Calculated properties

At the DFT-PBEsol level, a Zn dopant on an Al site (4-fold site) in trigonal AlVC2 (P3m1) (+2% biaxial strain in the (0001) plane (indexed on the ordered cell), 12.5% Zn doping) shows an electronic density of states near the Fermi level (within about 0.4 eV) of 0.355 states/eV per atom. According to DFT-PBE, a (010)-oriented orthorhombic YbBiSb surface (Amm2) (film thickness 9.1 Å) has a specific surface energy of 0.68 J m-2. At the BLYP level, a (110)-oriented rock-salt AlN surface (film thickness 10.0 Å) (remark: doubtful: it includes the strain energy of another functional's geometry) shows a specific surface energy of 2.65 J m-2. At the DFT-r2SCAN level, a Co dopant on a Si site in orthorhombic ordered NiGe0.5Si0.5 (Pmc21) (dopant: Co, 12.5%) shows an electronic density of states near the Fermi level (within about 0.4 eV) of 0.301 states/eV per atom, a spin polarisation near the Fermi level of -7.13 %, a net spin magnetic moment per cell of 2.152 μ_B and a maximum local spin moment of 1.951 μ_B. According to rSCAN, the (100) facet of rutile (TiO2) (film thickness 9.2 Å) has a theoretical E_gap of 2.76 eV. In the lab, bulk TiO2 (rutile, P42/mnm) shows a band gap of 3.1 eV (bulk). According to DFT-PBEsol, a (100)-oriented monoclinic NiZnGa4 surface (C2/m) (film thickness 10.0 Å) (remark: doubtful: the k-mesh, or the interpolation on it, may be too coarse) has an electronic density of states near the Fermi level (within about 0.2 eV) of 0.409 states/eV per atom. At the HSEsol level, a (11-20)-oriented anti-CdCl2-type Cs2O surface (film thickness 6.2 Å) shows an ionization energy of 2.92 eV. According to DFT-PBE, tetragonal ordered Zr0.5Ti0.5O2 (I-4m2) has a V/N of 13.1 Å³/atom. At the DFT-PBEsol level, a sheet of MoSSe shows a lattice parameter a of 3.202 Å and a thickness between the outermost atoms of 3.224 Å. According to DFT-HSE06, a (010)-oriented orthorhombic GeSc2SeTe3 surface (Imm2) (film thickness 8.7 Å) has a theoretical direct gap Eg,dir of 1.233 eV. At the rVV10 level, Hf3ZrTi2C3N3 (P31m) (remark: doubtful: it includes the strain energy of another functional's geometry) shows a formation enthalpy of -1.14 eV/atom. At the DFT-PBE level, tetragonal ordered W0.5Mo0.5O3 (P4mm) shows a theoretical HOMO-LUMO gap of 0.157 eV. At the DFT-PBE level, a (11-20)-oriented trigonal GaAl3N3P surface (P3m1) (film thickness 6.6 Å) shows an electron affinity of 3.47 eV. According to PET-MAD-S 1.6 (machine-learned potential), a neutral S interstitial in Cd2ZnSSe2 (I-4m2) (30-atom cell, from the pure elements) has a ΔEf of 1.27 eV. At the DFT-PBE level, trigonal CrMoCN (P3m1) (remark: doubtful) shows a V/N of 9.3 Å³/atom. At the HSEsol level, a (11-20)-oriented rhombohedral InAlZnO4 surface (R3m) (film thickness 8.2 Å) shows a theoretical direct gap Eg,dir of 3.128 eV. According to DFT-PBE, a (11-20)-oriented hexagonal KSrCO3F surface (P-6m2) (film thickness 10.5 Å) has an ionization energy of 5.37 eV. At the MACE-MPA-0+D3(BJ) (machine-learned potential) level, a Si dopant on a P site in monoclinic ordered GaAs0.25P0.25Sb0.5 (Pm) (1 in every 4 substituted) shows a substitution energy E_sub of 0.99 eV. At the rSCAN level, a sheet of monoclinic ordered Hf0.6Zr0.4S2 (C2/m) (layer count 1) shows a theoretical direct gap Eg,dir of 1.459 eV. At the DFT-PBEsol level, a Bi dopant on a Te site (next to 1 Li, 2 Sc and 1 Te) in monoclinic LiScTe4 (P21/c) (1 in every 16 substituted) shows a lattice parameter a of 6.908 Å, a lattice constant b of 6.985 Å, a unit-cell parameter c of 6.977 Å, an average nearest-neighbor distance at the 4-coordinate dopant site of 2.970 Å and a relative change in volume per atom of 0.473 %. At the WC level, a (100)-oriented tetragonal YRu2Si2 surface (I4/mmm) (film thickness 8.3 Å) (remark: doubtful: the average over energy may be far from the value at the Fermi level itself, and can even change the other way) shows an electronic density of states near the Fermi level (within about 0.2 eV) of 0.758 states/eV per atom. At the PBE+D3(BJ) level, a sheet of InGaSe2 (P-3m1) (2 layers) shows an ionization energy of 5.69 eV. At the DFT (LDA) level, a neutral interstitial He atom in cubic Sc4Ir7Si6 (Im-3m) (pure-element reservoirs, 34-atom supercell) (remark: doubtful: it includes the strain energy of another functional's geometry) shows a ΔEf of 2.11 eV. According to MACE-MPA-0 (machine-learned potential), tetragonal Fe3Co2Ni (P4/mmm) has a Voigt–Reuss–Hill shear modulus of 79.81 GPa, a VRH-averaged elastic modulus E of 210.1 GPa, a c11 of 242.2 GPa, a c12 of 169.6 GPa, a c13 of 164.6 GPa and a c33 of 234.6 GPa. According to MACE-MPA-0 (machine-learned potential), rhombohedral ordered Mg0.5Zn0.5Sn0.5Si0.5O3 (R3) has a c44 of 23.49 GPa, an ω_max(Γ) of the simulation cell of 666.6 1/cm, a MgZnSn2O6–MgZnSi2O6 mixing energy (R3 endmembers as reference) of 38.52 meV atom⁻¹, a ν (Hill average) of 0.297, an isotropic aggregate VP of 5.671 km s⁻¹ and a shear sound speed (polycrystalline) of 3.045 km s⁻¹. According to PET-OMat-S (machine-learned potential), MnCo3 (Pm-3m) has a V/N of 10.3 Å³/atom. According to DFT-PBE, a sheet of VSe2 has a vacuum work function of 4.99 eV. According to DFT-PBE, a (100)-oriented tetragonal Bi2OSe2 surface (P4/nmm) (film thickness 6.1 Å) (remark: doubtful: it includes the strain energy of another functional's geometry) has a specific surface energy of 0.52 J m-2. At the DFT-PBE level, a neutral Ta-on-W antisite defect in orthorhombic TaW2 (Fmmm) (W-rich environment, 36 atoms per supercell) shows a ΔEf of 0.23 eV. According to PBE+D3(BJ), orthorhombic ordered Mg0.5Zn0.5La2O4 (Cmmm) (remark: doubtful) has a hole conductivity effective mass (directional harmonic mean) of 1.468 m₀. According to DFT-r2SCAN, a (110)-oriented zinc-blende InN surface (film thickness 3.5 Å) has an ionization energy of 5.55 eV. At the DFT-PBEsol level, a neutral Cr vacancy in rhombohedral CrGaO3 (R3c) (pure-element reservoirs, 40-atom supercell) shows a ΔEf of 4.33 eV.